Computed values

| Formula | Symmetry | Method | Remark | ΔE_f [eV/atom] |
|---|---|---|---|---|
| MoPtNi2 | I-4m2 | SevenNet-0 (machine-learned potential) | doubtful: it relaxed to a cell whose proportions differ from the given one's by over 8% | -0.28 |
| Ga3P2As | C222 | DFT (r2SCAN) | - | -0.50 |
| TiNi2Cu | P4/mmm | DFT (PBEsol) | - | -0.31 |
| TaCuSi2 | P4/nmm | DFT (PBEsol) | - | -0.43 |
| In2GaAsSb2 | P-4m2 | r2SCAN+SOC | - | -0.27 |
| Zn2SnSiO6 | R3 | DFT (r2SCAN) | - | -1.99 |
| La2In3GaAl4 | Amm2 | MACE-MPA-0 (machine-learned potential) | - | -0.33 |
| CaHfN2 | I41/amd | hybrid DFT (HSE06) | - | -1.59 |
| Y2HfO5 | Cmcm | DFT (PBEsol) | - | -3.60 |
| IrAgCu2Al4 | Cmm2 | PET-OMat-S (machine-learned potential) | - | -0.32 |
| ZrPtGa5 | P4/mmm | DFT-LDA | - | -0.52 |
| AgCu | P4/nmm | DFT-LDA | - | 0.07 |